First-principles data

[AlF2(OH)(H2O)3] dissolved in water, octahedral, singlet
functional: B3LYP-D4/C-PCM with 12 explicit outer waters
⟨d(Al–F)⟩: 1.789 Å
⟨r(Al–O_OH)⟩: 1.855 Å
mean Al–O(water) bond distance: 1.978 Å
number of hydrogen bonds accepted from the solute by outer-shell water molecules: 5
count of accepted hydrogen bonds from outer-sphere water: 4